compound & symmetry & system & method & remark & electron effective mass [m_e] \\
\hline
Rb2MnBr2Cl2 & I4/mmm & 1 + 1 superlattice & GGA-PBEsol & not the ground state; doubtful & 1.24 \\
BiNbO4 & P2/c & - & GGA-PBEsol & - & 1.05 \\
SnPbBiSbO4Cl2 & Amm2, No. 38 & 1 + 1 superlattice & GGA-PBEsol & - & 0.38 \\
Li4SiGeTe6 & Pmm2, No. 25 & 1 + 1 superlattice & r2SCAN meta-GGA & doubtful: the gap is so narrow that the bands may be inverted & 0.31 \\
cubic antiperovskite Sr3SiO & Pm-3m & - & HSE06 hybrid DFT & doubtful: the gap is so narrow that the bands may be inverted & 0.06 \\
cesium aluminum bismuth hydride (CsAlBiH) & P3m1, No. 156 & - & HLE16 & - & 0.09 \\
Sc3InSe3S3 & R3 & 1 + 1 superlattice & r2SCAN meta-GGA & - & 0.80 \\
lanthanum aluminum telluride (LaAlTe2) & Pm, No. 6 & - & GGA-PBEsol & - & 0.36 \\